DFT results

crystal & symmetry & functional & result \\
\hline
Ce5Si3 & I4/mcm & r2SCAN meta-GGA & Ce 5d projected DOS at the Fermi level (states/eV per Ce atom) 0.69; Ce 4f projected DOS at the Fermi level (states/eV per Ce atom) 1.00; Si 3p projected DOS at the Fermi level (states/eV per Si atom) 0.10 \\
Al2Y3Ge4 & P-1 & r2SCAN meta-GGA & Y 4d projected DOS at the Fermi level (states/eV per Y atom) 0.53; Al 3p projected DOS at the Fermi level (states/eV per Al atom) 0.18; Ge 4s projected DOS at the Fermi level (states/eV per Ge atom) 0.056; Ge 4p projected DOS at the Fermi level (states/eV per Ge atom) 0.25 \\
Y2Co3Al9 & Cmcm & r2SCAN meta-GGA & Y 4d projected DOS at the Fermi level (states/eV per Y atom) 0.62; Co 3d projected DOS at the Fermi level (states/eV per Co atom) 0.71; Al 3p projected DOS at the Fermi level (states/eV per Al atom) 0.21 \\
Hf6CuP2 & P-62m & r2SCAN meta-GGA & Hf 5d projected DOS at the Fermi level (states/eV per Hf atom) 0.81; Cu 3d projected DOS at the Fermi level (states/eV per Cu atom) 0.26; P 3p projected DOS at the Fermi level (states/eV per P atom) 0.10 \\